Simulation summary

rhombohedral perovskite mercury titanate (R-3c) | r2SCAN | density: 8.62 g/cm³ | energy above competing phases: 73 meV/atom | cohesive energy: 4.82 eV/atom
NdZn3Pb (I4mm) | r2SCAN | density: 8.56 g/cm³ | energy above competing phases: 69 meV/atom | states at Fermi level: 0.22 per eV per atom
Li2BaY2ZrTe5 (P3m1) | r2SCAN | density: 5.49 g/cm³ | cohesive energy: 4.13 eV/atom | states at Fermi level: 0.283 per eV per atom
face-centered cubic cadmium, no spin | r2SCAN | density: 8.60 g/cm³ | cohesive energy: 1.05 eV/atom | states at Fermi level: 0.342 per eV per atom [expt.: Cd (P63/mmc): density 8.6 g/cm³ (298 K, rounded value), cohesive energy 111.8 kJ/mol]
KPtIr2O6 (Cmmm) | PBEsol | density: 9.98 g/cm³ | energy above competing phases: 16 meV/atom | states at Fermi level: 0.38 per eV per atom
SrHg3Ti4O12 (R-3) | r2SCAN | density: 7.67 g/cm³ | cohesive energy: 5.25 eV/atom
monoclinic lithium metavanadate | r2SCAN | density: 3.03 g/cm³ | energy above competing phases: -4 meV/atom | cohesive energy: 5.48 eV/atom [expt.: density 3.005 g/cm³ (single crystal, Archimedes)]
Dy2O2S (P-3m1) | r2SCAN | density: 7.91 g/cm³ | energy above competing phases: -115 meV/atom [expt.: density 7.88 g/cm³ (X-ray)]
lithium vanadium disulfide (P31m), no spin | r2SCAN+rVV10 | density: 3.43 g/cm³ | cohesive energy: 4.49 eV/atom
Fe2Cr3O12 (P21/c) | r2SCAN+U | density: 3.13 g/cm³ | energy above competing phases: -27 meV/atom
cinnabar-type mercury selenide | r2SCAN+rVV10 | density: 8.83 g/cm³ | energy above competing phases: -157 meV/atom | cohesive energy: 1.96 eV/atom [expt.: HgSe (F-43m): cohesive energy 80 kcal/mol; HgSe (tiemannite, F-43m): density 8.266 g/cm³]
YBO3 (R-3c) | r2SCAN | density: 4.13 g/cm³ | energy above competing phases: 32 meV/atom | cohesive energy: 7.11 eV/atom